Computed values

## stannite-type Cu2MnSnS4
r2SCAN shifted to the HSE06 gap results
calculated absorption onset energy minus bandgap: 0.03 eV
direct absorption edge (α = 10 μm⁻¹): 2.31 eV
direct absorption coefficient at 589 nm: 8.2 per μm
limiting efficiency of a 0.5-micrometre-thick solar cell based on the direct absorption spectrum: 32.5 %

## GdInSe2 [R-3m]
r2SCAN+rVV10 shifted to the HSE06 gap results
calculated absorption onset energy minus bandgap: 0.91 eV
direct absorption edge (α = 10 μm⁻¹): 2.63 eV
direct absorption coefficient at 589 nm: 1.6 per μm
limiting efficiency of a 0.5-micrometre-thick solar cell based on the direct absorption spectrum: 12.2 %

## Ba2CuIrO6 [I4/mmm]
r2SCAN shifted to the HSE06 gap results
calculated absorption onset energy minus bandgap: 0.13 eV
direct absorption edge (α = 10 μm⁻¹): 2.27 eV
direct absorption coefficient at 589 nm: 7.7 per μm
limiting efficiency of a 0.5-micrometre-thick solar cell based on the direct absorption spectrum: 22.8 %

## K2SrPbO4 [P2/m]
r2SCAN shifted to the HSE06 gap results
calculated absorption onset energy minus bandgap: 0.24 eV
direct absorption edge (α = 10 μm⁻¹): 3.49 eV
direct absorption coefficient at 589 nm: 0.00 per μm
limiting efficiency of a 0.5-micrometre-thick solar cell based on the direct absorption spectrum: 9.2 %

## KCdVBr6 [C2/c]
r2SCAN+U+rVV10 shifted to the HSE06 gap results
calculated absorption onset energy minus bandgap: 0.01 eV
direct absorption edge (α = 10 μm⁻¹): 4.66 eV
direct absorption coefficient at 589 nm: 0.00 per μm
limiting efficiency of a 0.5-micrometre-thick solar cell based on the direct absorption spectrum: 6.7 %

## MnGa2S4 [Pm]
r2SCAN shifted to the HSE06 gap results
calculated absorption onset energy minus bandgap: 0.87 eV
direct absorption edge (α = 10 μm⁻¹): 3.68 eV
direct absorption coefficient at 589 nm: 0.00 per μm
limiting efficiency of a 0.5-micrometre-thick solar cell based on the direct absorption spectrum: 9.0 %

## BaGa2GeSe6 [C2/c]
r2SCAN+rVV10 shifted to the HSE06 gap results
calculated absorption onset energy minus bandgap: 0.19 eV
direct absorption edge (α = 10 μm⁻¹): 2.96 eV
direct absorption coefficient at 589 nm: 0.00 per μm
limiting efficiency of a 0.5-micrometre-thick solar cell based on the direct absorption spectrum: 12.1 %

## Sr2BiF [Cmce]
r2SCAN+rVV10 shifted to the HSE06 gap results
calculated absorption onset energy minus bandgap: 0.55 eV
direct absorption edge (α = 10 μm⁻¹): 1.88 eV
direct absorption coefficient at 589 nm: 16 per μm
limiting efficiency of a 0.5-micrometre-thick solar cell based on the direct absorption spectrum: 16.2 %